First-principles data

## KPaSe$_3$ in Pm$\bar{3}$m
r2SCAN+rVV10 results
crystallographic density D$_x$: 5.17 g/cm^3
energy relative to the most stable decomposition products: 34 meV/atom
cohesive energy per atom: 4.72 eV/atom

## CaPd$_2$Si$_2$ in I4/mmm
r2SCAN results
crystallographic density D$_x$: 5.91 g/cm^3
cohesive energy per atom: 4.74 eV/atom
electronic density of states at the Fermi level N(E$_F$): 0.51 per eV per atom

## RbRuO$_4$ in I4$_1$/a
r2SCAN+rVV10 results
crystallographic density D$_x$: 3.85 g/cm^3
cohesive energy per atom: 4.39 eV/atom

## CaAuSb in P6$_3$/mmc
r2SCAN results
crystallographic density D$_x$: 7.74 g/cm^3
energy relative to the most stable decomposition products: 7 meV/atom
electronic density of states at the Fermi level N(E$_F$): 0.04 per eV per atom

## Ag2MnSnSe4 in Pmn21
PBE results
crystallographic density D$_x$: 5.32 g/cm^3
energy relative to the most stable decomposition products: 35 meV/atom
cohesive energy per atom: 3.12 eV/atom

## vacancy-ordered double perovskite cesium hexabromotungstate(IV) in Fm3̄m
PBE results
crystallographic density D$_x$: 4.55 g/cm^3
energy relative to the most stable decomposition products: -28 meV/atom
cohesive energy per atom: 3.13 eV/atom
electronic density of states at the Fermi level N(E$_F$): 0.97 per eV per atom

## double perovskite Cs2BiInBr6 in Fm-3m
vdW-DF-cx results
crystallographic density D$_x$: 4.43 g/cm^3
energy relative to the most stable decomposition products: 33 meV/atom

## Na$_8$ZrO$_6$ in R$\bar{3}$
r2SCAN results
crystallographic density D$_x$: 3.21 g/cm^3
energy relative to the most stable decomposition products: 51 meV/atom
cohesive energy per atom: 3.98 eV/atom